crystal & symmetry & theory & remark & volume [Å³ per atom] \\
\hline
TiNiCu & I4mm & EAM (force field) & doubtful: it relaxed to a cell whose proportions differ from the given one's by over 8% & 13.5 \\